First-principles data

| Compound | Symmetry | Theory | Remark | Energy of formation [eV per atom] |
|---|---|---|---|---|
| monoclinic GaAlO3 | C2/m, monoclinic | DFT-PBEsol | - | -2.51 |
| monoclinic ordered PtSi0.25Ge0.75 | Pm, monoclinic | DFT-PBE | - | -0.51 |
| monoclinic W2Nb2As3P5 | Cm, monoclinic | DFT-PBEsol | - | -0.51 |
| monoclinic AgCsH4SO5 | Cm, monoclinic | DFT-r2SCAN | doubtful: it includes the strain energy of another functional's geometry | -1.18 |